First-principles data

InAlN2 (space group P3m1) (uniaxial [0001] strain of +0.5%) was studied in PET-MAD-S 1.6 (machine-learned potential), where its volume equals 12.9 Å³/atom.
Within PBEsol, WPdNi4 (space group F-43m) is found to have a lowest optical phonon at the zone centre (negative if imaginary) of 104.0 cm⁻¹, an electron-phonon coupling constant λ of 0.180 and an electrons' mean free path at 300 K of 5.913 nm.
Within vdW-DF-cx, Pt4ZnCuAl2 (space group Cmmm) is found to have a density of states within about 0.2 eV of the Fermi level of 0.209 states/eV per atom.
Within r2SCAN, Ta2SiC (space group R-3m) (at the lattice parameters of Ta2GaC) is found to have a density of states within about 0.2 eV of the Fermi level of 0.647 states/eV per atom, a mean Fermi velocity of 5.223 10⁵ m/s, a Drude plasma energy (mean over directions) of 6.432 eV, a Drude plasma energy (in the basal plane) of 6.451 eV, a Drude plasma energy (along c) of 6.392 eV and a resistivity times mean free path, ρλ (mean over directions) of 7.554 10⁻¹⁶ Ω m².
alpha-Bi2SeO5 ((100) biaxial strain, ε = +1.6%) was studied in HSE06+D3(BJ), where its calculated smallest direct gap equals 4.158 eV.
Within MACE-MPA-0 (machine-learned potential), BeZn3Te4 (space group P-43m) ((001) biaxial strain, ε = +3%) is found to have an energy relative to the unstrained cell of 9.587 meV/atom and a mean in-plane stress, positive in tension of 1.800 GPa.
Within SCAN+rVV10, Ba3CaSe4 (space group Cmmm) is found to have a volume of 33.6 Å³/atom.
Within LDA, TiHfNiAu (space group P4mm) is found to have a density of states within about 0.2 eV of the Fermi level of 0.689 states/eV per atom and a mean Fermi velocity of 3.219 10⁵ m/s.
La4Pd2Zn3Ag3 (space group Fmm2) was studied in PBEsol, where its volume equals 22.4 Å³/atom.
Within PBEsol, Pb3Zn2Se5 (space group C2/m) (at the lattice parameters of Pb3Zn2S5) is found to have a mean distance to the nearest neighbour of 2.502 Å and a mean distance from the Se site to its first shell of neighbours of 2.524 Å.
Measurements on ZnAl2S4 (β', P63mc) find a density of 2.63 g/cm³ (298 K). Within r2SCAN, ZnAl2S4 (space group P-42m) is found to have a density of 2.854 g/cm³, a mean distance to the nearest neighbour of 2.279 Å, a lattice constant a of 5.177 Å, a lattice constant c of 5.374 Å and a mean distance from S to its 3 nearest neighbours of 2.292 Å.
Within PBEsol, MgZn5S4Se2 (space group P3m1) ((0001) biaxial strain, ε = +2%) is found to have a static permittivity of 9.4.